Simulation summary

With HSE06 on r2SCAN geometries, we obtain for an O atom (bonded to 2 In and 2 Zn at 1.98 to 2.27 Å) in a-InGaZnO$_4$ model prepared by cooling at 270 K/ps (defect-free, quenched sample 5) (remark: such values missed their lab check; a learned potential made the glass; the sign means little, as η is near 1) a C_Q (e²qQ/h) of ¹⁷O of 1.21 MHz.